Calculated properties

Formula & Symmetry & Theory & Result \\
\hline
V5Fe2 & #12 & DFT (r2SCAN) & V 3d projected DOS at the Fermi level (states/eV per V atom) 0.71; Fe 3d projected DOS at the Fermi level (states/eV per Fe atom) 0.34 \\
SrAg2ZnF8 & P-1 & DFT (r2SCAN) & antiferromagnetic transition temperature 13 K; MFA critical temperature T_c 38 K; paramagnetic Curie temperature θ_p -32 K \\
MnFe5Al4 & #25 & DFT (r2SCAN) & net magnetic moment μ 0.00 μB/atom \\
Cs4FeSbCl12 & #123 & r²SCAN+U+rVV10 & Sb–Cl nearest-neighbor distance 2.39 Å; Fe–Cl nearest-neighbor distance 2.41 Å; Cs–Cl nearest-neighbor distance 3.46 Å \\
HfFe6Ga6 & #71 & DFT (r2SCAN) & DOS at the Fermi level 0.37 per eV per atom \\
BaSrAuGe3 & #69 & DFT (r2SCAN) & resistivity–mean free path product along the worst axis 150 ×10⁻¹⁶ Ω m² \\
CaYPtAu & #38 & DFT (r2SCAN) & imaginary part of the interband dielectric function at 3 eV 9.8; imaginary part of the interband dielectric function at 5 eV 5.9 \\
Pd6Sn2As & P-62m & DFT (r2SCAN) & R(450 nm) 52 %; R(550 nm) 60 %; R(633 nm) 62 %; R(650 nm) 62 % \\